crystal & symmetry & theory & θ$_D$^el [K] \\
\hline
KAgH3 & I4/mmm & r2SCAN & 275.8 \\
Cd$_2$MgSSe$_2$ & Imm2, no. 44 & PBEsol & 209.3 \\